Within transition-state theory on PBE0-D3(BJ) on r2SCAN+rVV10 geometries, one N2 molecule in SiO2 glass of ordinary density modelled by the bond-switching method (remark: the same calculation in r2SCAN+rVV10 missed its lab check on average over such films; the glass is a bond-switching model; uncertain by an order of magnitude or more; this model of silica is too open, and so too permeable; in some cells the top is approximate, as no saddle converged) is found to have a log10 of the permeability in mol/(m s Pa) (dilute gas, 25 °C, median over 5 cells) of -30.1, a log10 of the permeability in mol/(m s Pa) (dilute gas, 200 °C, median over 5 cells) of -24.7, a log10 of the permeability in mol/(m s Pa) (dilute gas, 400 °C, median over 5 cells) of -21.8 and a log10 of the permeability in mol/(m s Pa) (dilute gas, 900 °C, median over 5 cells) of -18.9.
Within r²SCAN, N on C's site at the C core of the basal 30° Shockley partial in SiC [P63mc] (4H polytype, Burgers vector 1/3⟨1-100⟩, line along ⟨11-20⟩, glide plane (0001), core structure: glide set, with its core atoms paired along the line, one defect per 12.3 Å of line) is found to have a distance from N to its nearest atom (at the core, charge 0) of 1.74 Å, a Löwdin charge of N (at the core, charge 0) of -0.98 e, a Hirshfeld moment of N (at the core, charge 0) of 0.02 μB, a distance of its best site from the core's centre (charge 0) of 0.5 Å and an excess Voronoi volume of its best site in the clean core (charge 0) of -4.3 %.
A surface Zn atom (bonded to 3 O, and to Cl of the adsorbate; 0.8 Å below the adsorbate-free surface's top heavy atom) beside intact adsorbed AlMe2Cl on amorphous InGaZnO4 with 6.9 OH groups/nm² (adsorbate coverage of 0.86 per nm²) was studied in r2SCAN+rVV10 (remark: one small patch, and a learned potential made the glass; the surface is metastable, as it has a lower form; a bond of the surface opens), where its shortest bond length Zn-O equals 1.86 Å, its longest bond length Zn-O equals 2.04 Å and its bond length Zn-Cl (to the adsorbate) equals 2.42 Å.
RhF3 adsorbed on Si-terminated MnP-type RhSi(011) (axes b < a < c) was studied in optB88-vdW//rev-vdW-DF2 (remark: the same calculation in rev-vdW-DF2 missed its lab check on binding energies), where its harmonic free energy of adsorption at 10 Pa (200 °C) equals -3.80 eV, its harmonic free energy of adsorption at 10 Pa (300 °C) equals -3.52 eV and its harmonic free energy of adsorption at 10 Pa (400 °C) equals -3.24 eV.
the reaction Al(C2H5)(acac)* → Al(acac)* + C2H5* on Al-terminated θ-CuAl2(001) (acac: acetylacetonate) was studied in optB88-vdW//rev-vdW-DF2 (remark: the same calculation in rev-vdW-DF2 missed its lab check), where its activation barrier from the adsorbed reactant equals 1.19 eV.
HNEt2 adsorbed on fluorinated α-Al2O3(0001), with 15.3 bridging F per nm² (molecular adsorbate, areal density 0.73 nm⁻²) was studied in ωB97M-V//r2SCAN+rVV10 (remark: not checked against measurements), where its adsorption energy (negative if bound) equals -0.45 eV.
An F atom (in F5W; bonded to W) of the adsorbed product of the step WF6 → WF5* + F* on bare (110)-oriented tungsten surface (adsorbate coverage of 0.88 per nm²) was studied in r2SCAN on r2SCAN+rVV10 geometries (remark: the product may have lower forms), where its Bader charge of F (ground state) equals -0.64 e, its Bader charge of F (with the core hole, counting its charge) equals 0.02 e and its adsorbate's gain of Bader electrons with the core hole (which overstates the charge transfer) equals 0.88.
A gain peak (mostly the symmetric C-H stretch of CH3 bonded to Si) in the infrared difference spectrum (after less before, reacting groups only, field normal to the surface, 20 cm-1 line width) of the step SiH3CH3(g) → SiH2CH3* + H* (at the two atoms of one dimer (bare Si and bare Si)) on clean Si(001)-(2×1) surface (lateral cell size 2.4 nm²) was studied in r2SCAN+rVV10 (remark: the product may have lower forms), where its harmonic wavenumber equals 3019 cm-1.
Within r2SCAN with HSE06 band edges, a carbon-for-oxygen substitution (C_O) in ferroelectric LiTaO3 (optimal growth conditions for doping, C at 0 eV and O at -3.96 eV on a chemical-potential scale where the pure elements are 0) (remark: not checked against measurements) is found to have a formation energy with Fermi level at valence band top (charge +4) of -9.14 eV, a formation energy with Fermi level at valence band top (charge +3) of -5.45 eV, a formation energy with Fermi level at valence band top (charge +2) of -2.05 eV, a formation energy with Fermi level at valence band top (charge +1) of 1.34 eV, a formation energy with Fermi level at valence band top (charge 0) of 4.62 eV and a formation energy with Fermi level at valence band top (charge -1) of 7.88 eV.
An In atom (bonded to 6 O at 2.11 to 2.28 Å) in indium gallium oxide (amorphous, 1 In per 1 Ga) (non-defective cell, melt-quench realization 1) was studied in LAK on r2SCAN geometries (remark: such values missed their lab check, which had only other elements; a learned potential made the glass), where its quadrupole coupling C_Q of ¹¹⁵In equals 154 MHz.
Within HSE06-D3(BJ)//r2SCAN+rVV10, MoO2Cl2 adsorbed on a full inhibitor layer of acetic acid (bound by AcOH + OH* → C2H3O2* + H2O; 5.7 per nm²) on wurtzite CoO(0001) with 5.7 bridging OH per nm² (a model of cobalt's native oxide) (1.40 nm² cell) (remark: not checked against measurements; its electronic state is in doubt) is found to have a molecular adsorption energy (negative if bound) of -0.29 eV.
Within harmonic transition-state theory on RPBE//rev-vdW-DF2, CH3F_ads → CH3_ads + F_ads on silicon-terminated TiSi2(111) with the C54 structure is found to have a log10 of the forward rate constant in s⁻¹ (200 °C) of 3.4, a log10 of the forward rate constant in s⁻¹ (300 °C) of 5.0, a log10 of the forward rate constant in s⁻¹ (400 °C) of 6.1, a log10 of the backward rate constant in s⁻¹ (300 °C, per site at unit coverages) of -7.7 and a log10 of the reaction probability per collision from the gas (300 °C) of -9.7.